Simulation summary

Within r²SCAN+rVV10, a stack of two ScTe<sub>3</sub> monolayers is found to have a normal stiffness of 55.9 GPa/nm, a shear stiffness of 13.4 GPa/nm and a gap between the layers' outermost nuclei of 3.739 Å.